{"compound": "the sublimation 1/2 Ga2(C6H14NO)2(tBu)4(s) → GaC14H32NO(g) (C6H14NO has SMILES CC(C)(C)NCC[O-])", "system": "molecular crystal, space group P21/c, 2 formula units per primitive cell", "method": "r2SCAN+rVV10//rev-vdW-DF2", "remark": "the same calculation in rev-vdW-DF2 missed its lab check on differences between like compounds", "static energy of sublimation ΔE_sub, phonons and molecular vibrations excluded [kJ/mol]": 109.8, "ΔH_subl at 298 K (est., static energy less 2RT) [kJ/mol]": 104.8}
{"compound": "solid In(C5H15N2Si)3 (C5H15N2Si has SMILES CN(C)[N-][Si](C)(C)C)", "system": "crystalline molecular solid, P1̄ symmetry, primitive-cell Z = 4", "method": "r2SCAN-D4//rev-vdW-DF2", "remark": "the same calculation in rev-vdW-DF2 missed its lab check on differences between like compounds", "static energy of sublimation ΔE_sub, phonons and molecular vibrations excluded [kJ/mol]": 113.4, "ΔH_subl at 298 K (est., static energy less 2RT) [kJ/mol]": 108.5, "dispersion component (D4) of the static energy of sublimation [kJ/mol]": 84.0}
{"compound": "solid Sn(PMe3)2Cl4", "system": "crystalline molecular solid, P21/c symmetry, primitive-cell Z = 2", "method": "PBE0-D4//rev-vdW-DF2", "remark": "the same calculation in rev-vdW-DF2 missed its lab check on differences between like compounds", "static energy of sublimation ΔE_sub, phonons and molecular vibrations excluded [kJ/mol]": 145.6, "enthalpy of sublimation at 298 K [kJ/mol]": 140.3, "dispersion component (D4) of the static energy of sublimation [kJ/mol]": 117.4}
{"compound": "solid Al2(C5H12N2)(Me)4", "system": "crystalline molecular solid, P2/c symmetry, primitive-cell Z = 2", "method": "r2SCAN+rVV10//rev-vdW-DF2", "remark": "the same calculation in rev-vdW-DF2 missed its lab check on differences between like compounds", "static energy of sublimation ΔE_sub, phonons and molecular vibrations excluded [kJ/mol]": 111.9, "enthalpy of sublimation at 298 K [kJ/mol]": 106.9}
{"compound": "solid BiCl3", "system": "molecular crystal, space group Pnma", "method": "r2SCAN+rVV10//rev-vdW-DF2", "remark": "the same calculation in rev-vdW-DF2 missed its lab check on differences between like compounds; the crystal's bond lengths may be wrong, to judge by measurements; the molecule's bonding changes as it leaves the crystal", "static energy of sublimation ΔE_sub, phonons and molecular vibrations excluded [kJ/mol]": 130.5, "enthalpy of sublimation at 298 K [kJ/mol]": 125.7}
{"compound": "solid B3N3H3Br3 (SMILES BrB1NB(Br)NB(Br)N1)", "system": "molecular solid, orthorhombic Pnma, 4 formula units per unit cell", "method": "r2SCAN+rVV10//rev-vdW-DF2", "remark": "the same calculation in rev-vdW-DF2 missed its lab check on differences between like compounds", "static energy of sublimation ΔE_sub, phonons and molecular vibrations excluded [kJ/mol]": 93.8, "enthalpy of sublimation at 298 K [kJ/mol]": 90.2}
{"compound": "sublimation 1/2 Ga2(OtBu)6(s) → GaC12H27O3(g)", "system": "molecular crystal, space group P-1, 1 formula unit per primitive cell, hypothetical packing copied from the In analogue, an ordered model of a disordered crystal", "method": "PBE0-D4//rev-vdW-DF2", "remark": "the same calculation in rev-vdW-DF2 missed its lab check on differences between like compounds", "static energy of sublimation ΔE_sub, phonons and molecular vibrations excluded [kJ/mol]": 161.6, "enthalpy of sublimation at 298 K [kJ/mol]": 156.9}
{"compound": "solid In(iPr-guan)(NMe2)2", "system": "molecular solid, space group: P21/c, formula units per primitive cell: 4, packing: hypothetical, from the Ga analog", "method": "r2SCAN+rVV10//rev-vdW-DF2", "remark": "the same calculation in rev-vdW-DF2 missed its lab check on differences between like compounds; the real compound may be bridged, and far less volatile", "static energy of sublimation ΔE_sub, phonons and molecular vibrations excluded [kJ/mol]": 123.6, "ΔH_subl at 298 K (est., static energy less 2RT) [kJ/mol]": 118.6}
{"compound": "solid Zr(C17H33N2Si2)(Me) (C17H33N2Si2 has SMILES CC(C)(C)[N-][Si](C)(C)c1cc[c-]([Si](C)(C)[N-]C(C)(C)C)c1)", "system": "molecular crystal, space group P21/c, 4 formula units per primitive cell", "method": "rev-vdW-DF2", "remark": "this method missed its lab check on differences between like compounds; this functional's sublimation energies depend on the pseudopotentials", "static energy of sublimation ΔE_sub, phonons and molecular vibrations excluded [kJ/mol]": 125.0, "ΔH_subl at 298 K (est., static energy less 2RT) [kJ/mol]": 120.0, "cohesive energy of the crystal relative to unrelaxed molecules [kJ/mol]": 128.7, "intramolecular energy change on going from the crystal conformation to the relaxed gas-phase conformation [kJ/mol]": -3.8}
{"compound": "solid Rh(C8H12)(C9H7) (C8H12 has SMILES CC1=C(C)C(C)=C1C, C9H7 has SMILES c1cc[c-]2cccc2c1)", "system": "molecular crystal, space group P21, 2 formula units per primitive cell, hypothetical packing copied from the Co analogue", "method": "r2SCAN-D4//rev-vdW-DF2", "remark": "the same calculation in rev-vdW-DF2 missed its lab check on differences between like compounds", "static energy of sublimation ΔE_sub, phonons and molecular vibrations excluded [kJ/mol]": 95.1, "enthalpy of sublimation at 298 K [kJ/mol]": 89.6, "dispersion component (D4) of the static energy of sublimation [kJ/mol]": 67.3}
{"compound": "the sublimation Zn2(C10H14NO)2(Et)2(s) → Zn2(C10H14NO)2(Et)2(g) (C10H14NO has SMILES Cc1cccc(CC(C)(C)[O-])n1)", "system": "molecular crystal, space group P1, 1 formula unit per primitive cell", "method": "r2SCAN+rVV10//rev-vdW-DF2", "remark": "the same calculation in rev-vdW-DF2 missed its lab check on differences between like compounds", "static energy of sublimation ΔE_sub, phonons and molecular vibrations excluded [kJ/mol]": 175.6, "ΔH_subl at 298 K (est., static energy less 2RT) [kJ/mol]": 170.6}
{"compound": "solid Cr(C6H6)(CO)3", "system": "molecular crystal, space group P21/m, 2 formula units per primitive cell", "method": "PBE0-D4//rev-vdW-DF2", "remark": "the same calculation in rev-vdW-DF2 missed its lab check on differences between like compounds", "static energy of sublimation ΔE_sub, phonons and molecular vibrations excluded [kJ/mol]": 98.4, "enthalpy of sublimation at 298 K [kJ/mol]": 92.1, "dispersion component (D4) of the static energy of sublimation [kJ/mol]": 83.9}
{"compound": "solid In(C9H11F6N2O)(Me)2 (C9H11F6N2O has SMILES CN(C)CCN=C(C=C([O-])C(F)(F)F)C(F)(F)F)", "system": "molecular solid, space group P21/c, 4 f.u. per primitive cell, ordered approximation to the disordered crystal", "method": "PBE0-D4//rev-vdW-DF2", "remark": "the same calculation in rev-vdW-DF2 missed its lab check on differences between like compounds", "static energy of sublimation ΔE_sub, phonons and molecular vibrations excluded [kJ/mol]": 96.7, "enthalpy of sublimation at 298 K [kJ/mol]": 90.8, "dispersion component (D4) of the static energy of sublimation [kJ/mol]": 93.6}
{"compound": "the sublimation 1/2 Al2(C6H11O)2Cl4(s) → AlC6Cl2H11O(g) (C6H11O has SMILES [O-]C1CCCCC1)", "system": "molecular crystal, space group P-1, 1 formula unit per primitive cell", "method": "rev-vdW-DF2", "remark": "this method missed its lab check on differences between like compounds; this functional's sublimation energies depend on the pseudopotentials", "static energy of sublimation ΔE_sub, phonons and molecular vibrations excluded [kJ/mol]": 222.5, "enthalpy of sublimation at 298 K [kJ/mol]": 217.0}
{"compound": "sublimation 1/2 Ga2(dmae)2Cl4(s) → GaC4Cl2H10NO(g)", "system": "crystalline molecular solid, P21/c symmetry, primitive-cell Z = 2", "method": "PBE0-D4//rev-vdW-DF2", "remark": "the same calculation in rev-vdW-DF2 missed its lab check on differences between like compounds", "static energy of sublimation ΔE_sub, phonons and molecular vibrations excluded [kJ/mol]": 141.9, "enthalpy of sublimation at 298 K [kJ/mol]": 135.5}
{"compound": "the sublimation 1/2 Nb2I10(s) → NbI5(g)", "system": "molecular crystal, space group P-1, 1 formula unit per primitive cell", "method": "r2SCAN+rVV10//rev-vdW-DF2", "remark": "the same calculation in rev-vdW-DF2 missed its lab check on differences between like compounds", "static energy of sublimation ΔE_sub, phonons and molecular vibrations excluded [kJ/mol]": 129.2, "enthalpy of sublimation at 298 K [kJ/mol]": 124.4}
{"compound": "solid C4H14N2Si2 (SMILES CN(C)N1[SiH2]CC[SiH2]1)", "system": "crystalline molecular solid, P21/c symmetry, primitive-cell Z = 4", "method": "PBE0-D4//rev-vdW-DF2", "remark": "the same calculation in rev-vdW-DF2 missed its lab check on differences between like compounds", "static energy of sublimation ΔE_sub, phonons and molecular vibrations excluded [kJ/mol]": 69.3, "enthalpy of sublimation at 298 K [kJ/mol]": 64.6, "dispersion component (D4) of the static energy of sublimation [kJ/mol]": 74.3}
{"compound": "solid W(C11H11)(allyl)(CO)2 (C11H11 has SMILES Cc1ccc(C)[c-]2cccc12)", "system": "molecular solid, space group: P21/c, formula units per primitive cell: 4, packing: hypothetical, from the Mo analog", "method": "rev-vdW-DF2", "remark": "this method missed its lab check on differences between like compounds; this functional's sublimation energies depend on the pseudopotentials", "static energy of sublimation ΔE_sub, phonons and molecular vibrations excluded [kJ/mol]": 122.8, "ΔH_subl at 298 K (est., static energy less 2RT) [kJ/mol]": 117.9, "cohesive energy of the crystal relative to unrelaxed molecules [kJ/mol]": 125.6, "intramolecular energy change on going from the crystal conformation to the relaxed gas-phase conformation [kJ/mol]": -2.7}
{"compound": "sublimation 1/2 Ga2(C2H6NO)2(Me)4(s) → GaC4H12NO(g) (C2H6NO has SMILES CN(C)[O-])", "system": "crystalline molecular solid, P21/c symmetry, primitive-cell Z = 2", "method": "rev-vdW-DF2", "remark": "this method missed its lab check on differences between like compounds; this functional's sublimation energies depend on the pseudopotentials", "static energy of sublimation ΔE_sub, phonons and molecular vibrations excluded [kJ/mol]": 126.2, "enthalpy of sublimation at 298 K [kJ/mol]": 118.1}
{"compound": "the sublimation 2 Al(C7H18N2)H3(s) → Al2C14H42N4(g) (C7H18N2 has SMILES CN(C)CCCN(C)C)", "system": "chain structure, space group Pbca, 8 formula units per primitive cell", "method": "r2SCAN-D4//rev-vdW-DF2", "remark": "the same calculation in rev-vdW-DF2 missed its lab check on differences between like compounds", "static energy of sublimation ΔE_sub, phonons and molecular vibrations excluded [kJ/mol]": 157.5, "ΔH_subl at 298 K (est., static energy less 2RT) [kJ/mol]": 152.6}
{"compound": "solid Ni(S2CNEt2)2", "system": "crystalline molecular solid, P21/c symmetry, primitive-cell Z = 2", "method": "PBE0-D4//rev-vdW-DF2", "remark": "the same calculation in rev-vdW-DF2 missed its lab check on differences between like compounds", "static energy of sublimation ΔE_sub, phonons and molecular vibrations excluded [kJ/mol]": 154.9, "enthalpy of sublimation at 298 K [kJ/mol]": 151.7, "dispersion component (D4) of the static energy of sublimation [kJ/mol]": 143.9}
{"compound": "solid Co2(C8H12O)(CO)6 (C8H12O has SMILES C#CC1(O)CCCCC1)", "system": "crystalline molecular solid, P1̄ symmetry, primitive-cell Z = 4", "method": "PBE0-D4//rev-vdW-DF2", "remark": "the same calculation in rev-vdW-DF2 missed its lab check on differences between like compounds", "static energy of sublimation ΔE_sub, phonons and molecular vibrations excluded [kJ/mol]": 104.7, "ΔH_subl at 298 K (est., static energy less 2RT) [kJ/mol]": 99.8, "dispersion component (D4) of the static energy of sublimation [kJ/mol]": 114.7}
{"compound": "the sublimation 1/2 Ga2(C8H15N2)2(Me)4(s) → GaC10H21N2(g) (C8H15N2 has SMILES CC(C)(C)N=C1CCC[N-]1)", "system": "molecular crystal, space group P21/c, 4 formula units per primitive cell, hypothetical packing copied from the Al analogue", "method": "r2SCAN+rVV10//rev-vdW-DF2", "remark": "the same calculation in rev-vdW-DF2 missed its lab check on differences between like compounds", "static energy of sublimation ΔE_sub, phonons and molecular vibrations excluded [kJ/mol]": 120.1, "ΔH_subl at 298 K (est., static energy less 2RT) [kJ/mol]": 115.2}
{"compound": "sublimation Ga2(C8H14BO)2(tBu)4(s) → Ga2(C8H14BO)2(tBu)4(g) (C8H14BO has SMILES [O-]B1C2CCCC1CCC2)", "system": "molecular crystal, space group P1, 1 formula unit per primitive cell", "method": "r2SCAN-D4//rev-vdW-DF2", "remark": "the same calculation in rev-vdW-DF2 missed its lab check on differences between like compounds", "static energy of sublimation ΔE_sub, phonons and molecular vibrations excluded [kJ/mol]": 164.0, "ΔH_subl at 298 K (est., static energy less 2RT) [kJ/mol]": 159.1, "dispersion component (D4) of the static energy of sublimation [kJ/mol]": 120.1}